Simulation summary

[HSE06 ΔSCF on r2SCAN+rVV10 geometries] hydroxylated monoclinic HfO2(-111) surface (2.3 terminal OH/nm², 2.3 bridging OH/nm²), surface Hf atom (bonded to 6 O, and to O of the adsorbate; 1.8 Å below the adsorbate-free surface's top heavy atom) beside the adsorbed product of the step (O)2Hf(C5H5)(NMe2)* + H2O → (O)2Hf(C5H5)(OH)* + HNMe2 (earlier: HfCp(NMe2)3 binds at O-H and loses NMe2 as HNMe2, then the grafted group loses NMe2 as HNMe2 to another O-H), surface coverage 0.76 nm⁻² (remark: its lab check passed, but had no case like this; the product may have lower forms; less sure for a transition metal in a compound): Hf 4f7/2 core-level shift with respect to the substrate line = 0.11 eV
[HSE06 ΔSCF on r2SCAN+rVV10 geometries] a-SiO2 (4.1 OH/nm²), Hf atom (bonded to 4 I, and to 2 O of the surface) of intact adsorbed HfI4, surface coverage 0.69 nm⁻² (remark: not checked against measurements; one small patch, and a learned potential made the glass; the surface is metastable, as it has a lower form; less sure for a transition metal in a compound): XPS chemical shift of Hf 4f7/2 vs. Hf bonded to 4 I in HfI4(g) = -0.94 eV